Computed values

| Crystal | Case | Functional | Remark | Reaction energy from the separated reactants to the adsorbed products, with the surface annealed [eV] |
|---|---|---|---|---|
| amorphous HfO2 with 6.7 OH per nm² | reaction O-H* + Mo(cht)(CO)3 → O-Mo(CO)3(cht·H)* (Mo(cht)(CO)3 = tricarbonyl(cycloheptatriene)molybdenum), 1.19 nm² cell | ωB97M-V//r2SCAN+rVV10 | not checked against measurements; one patch of a glass that a learned potential made | -0.58 |